First-principles data

| Compound | Space group | Theory | Remark | Energy of mixing ΔE_mix (reference states: Cs2PdH4 and Rb2PdH4, both in space group P42/mnm) [meV atom⁻¹] |
|---|---|---|---|---|
| CsH4PdRb | P-4n2 | HSE06 | doubtful: it includes the strain energy of another functional's geometry | 5.672 |